Computed values

Compound, Symmetry, System, Method, Remark, Result
RhGa4Al, I4/mcm, -, MACE-MPA-0 (machine-learned potential), -, bulk modulus 87 GPa
rhombohedral ordered K0.8Na0.2At, No. 166, -, DFT-HSE06, -, theoretical widest gap near the Fermi level 3.725 eV; theoretical gap between filled and empty levels 3.725 eV
trigonal YScPd2Ga2, No. 164, -, WC, doubtful: it includes the strain energy of another functional's geometry, energy of formation -0.89 eV per atom
Zr4TiIn3, I4/mmm, "(100) surface, 10.8 Å film", DFT-HSE06, doubtful: it includes the strain energy of another functional's geometry, surface energy 1.50 J/m²